First-principles data

* cubic TiFeIrGa [F-43m, cubic]: vdW-DF-cx DOS near E_F (about ±0.4 eV) 0.349 states/eV per atom
* NdHg [Pm-3m]: r2SCAN+SOC (remark: doubtful: differences from other cells or methods may come from unequal k-meshes, smearings or other settings) DOS near E_F (about ±0.4 eV) 1.910 states/eV per atom, maximum atom-resolved spin moment 3.134 μ_B, maximum magnitude of the site-projected orbital moment 1.109 μ_B
* orthorhombic CoAlGe [Pnma, orthorhombic]: BEEF-vdW DOS near E_F (about ±0.4 eV) 0.571 states/eV per atom
* tetragonal Ti2Si [P4/nmm, tetragonal]: v2-sregTM DOS near E_F (about ±0.4 eV) 0.881 states/eV per atom
* monoclinic Ni3Pd3Sn2 [P21/m, monoclinic], periodic 2/2 multilayer: r²SCAN DOS near E_F (about ±0.4 eV) 0.657 states/eV per atom
* tetragonal CdHgTe2 [P4/mmm, tetragonal], periodic 3/3 multilayer: PBEsol DOS near E_F (about ±0.4 eV) 0.471 states/eV per atom
* rhombohedral Gd2Ir3Rh3C2 [R-3m, rhombohedral], periodic 1/1 multilayer: PBEsol+U+SOC DOS near E_F (about ±0.4 eV) 0.430 states/eV per atom, maximum atom-resolved spin moment 6.846 μ_B, maximum magnitude of the site-projected orbital moment 0.005 μ_B
* rhombohedral Ga4AsPSb2 [R-3m, rhombohedral], periodic 2/2 multilayer: r2SCAN-L DOS near E_F (about ±0.4 eV) 0.444 states/eV per atom
* orthorhombic Cu4SnGeS2Te4 [Pmn21, orthorhombic], periodic 2/2 multilayer: r²SCAN DOS near E_F (about ±0.4 eV) 0.275 states/eV per atom
* rhombohedral Lu2NAs [R-3m, rhombohedral]: r²SCAN DOS near E_F (about ±0.4 eV) 0.146 states/eV per atom
* trigonal In2Al2N3As [P3m1, trigonal]: r²SCAN DOS near E_F (about ±0.4 eV) 0.067 states/eV per atom
* orthorhombic IrGe [Pnma, orthorhombic]: r²SCAN DOS near E_F (about ±0.4 eV) 0.484 states/eV per atom
* cubic TiRhCu4 [F-43m, cubic]: r2SCAN+rVV10 (remark: doubtful: the average over energy may be far from the value at the Fermi level itself, and can even change the other way) DOS near E_F (about ±0.4 eV) 0.608 states/eV per atom
* Ca2Pd4SnGeSi2 [P4mm], 1 + 1 superlattice: r²SCAN DOS near E_F (about ±0.4 eV) 0.477 states/eV per atom
* cubic MnFe2Si [Fm-3m, cubic]: PBEsol+SOC DOS near E_F (about ±0.4 eV) 0.823 states/eV per atom, maximum atom-resolved spin moment 2.428 μ_B, maximum magnitude of the site-projected orbital moment 0.014 μ_B
* triclinic Pt3PdCoNiSi3Ge3 [P1, triclinic], periodic 2/2 multilayer: r²SCAN DOS near E_F (about ±0.4 eV) 0.178 states/eV per atom
* trigonal ScInTe2 [P-3m1, trigonal], periodic 1/1 multilayer: WC DOS near E_F (about ±0.4 eV) 0.203 states/eV per atom
* Zn2Sn2Ge2P2BiAs [P1], 1 + 1 superlattice: PBEsol DOS near E_F (about ±0.4 eV) 0.177 states/eV per atom
* tetragonal ZrPdPtGe2 [I-4m2, tetragonal]: TPSS DOS near E_F (about ±0.4 eV) 0.564 states/eV per atom
* monoclinic Sr2AlInSn3 [Cm, monoclinic], periodic 1/1 multilayer: r²SCAN DOS near E_F (about ±0.4 eV) 0.369 states/eV per atom
* La2MnRh2 [Immm]: BEEF-vdW DOS near E_F (about ±0.4 eV) 0.847 states/eV per atom, spin polarisation in the vicinity of the Fermi level -29.89 %, maximum atom-resolved spin moment 3.626 μ_B
* ZrTiMo2Mg2C2 [P3m1], 2 + 2 superlattice: AM05 DOS near E_F (about ±0.4 eV) 0.700 states/eV per atom
* C15 TiCo2: vdW-DF-cx DOS near E_F (about ±0.4 eV) 1.408 states/eV per atom
* Nb2NiPt [Pmm2], 1 + 1 superlattice: LDA DOS near E_F (about ±0.4 eV) 0.953 states/eV per atom